Li6BiSb [Pmmn], SL with (m, n) = (2, 2) by r²SCAN → atomic volume 18.0 Å³/atom
TiHfNbC3 [Imm2] by r²SCAN → electronic density of states near the Fermi level (within about 0.2 eV) 0.260 states/eV per atom, directionally averaged bare plasma frequency 5.313 eV, product of resistivity and electron mean free path, averaged over directions 11.95 10⁻¹⁶ Ω m²
Na4H2O2BrCl [Pm] by LDA → atomic volume 14.6 Å³/atom
ordered Sc0.5In0.25Ga0.25N [P2/m] by HSE06 → calculated band-gap energy 2.79 eV
Sn2Nb2O7 [C2/m] by MACE-MPA-0 (machine-learned potential) → formation energy per atom -2.21 eV atom⁻¹
CoPdGe4 [R-3m], -2% biaxial strain in the (0001) plane by PBEsol → electronic density of states near the Fermi level (within about 0.2 eV) 0.359 states/eV per atom, avg. in-plane stress (+ = tension) -1.470 GPa
LuScGe2 [Amm2] by PBEsol → compression modulus 95 GPa
KBa2BiO5 [Immm], -3% biaxial strain in the (010) plane by PBEsol → E_strain 18.62 meV per atom, avg. in-plane stress (+ = tension) -5.507 GPa